First-principles data

1. the gas-phase dissociation SbClBr2 → SbClBr + Br: PBE0-D3(BJ)//ωB97X-D3(BJ) (remark: not checked against measurements) bond dissociation energy at 0 K 2.80 eV
2. gaseous Mo(O2CH)2, name: bis(formato)molybdenum: binary-encounter-Bethe (BEB) theory on Hartree-Fock orbitals with an ωB97M-V threshold (remark: not checked against measurements; Hartree-Fock's electronic state may differ from DFT's) total electron-impact ionization cross section at 70 eV 12.7 Å², total electron-impact ionization cross section at 100 eV 13.0 Å², total electron-impact ionization cross section at 200 eV 11.2 Å², total electron-impact ionization cross section at 500 eV 7.04 Å², total electron-impact ionization cross section at 1000 eV 4.38 Å²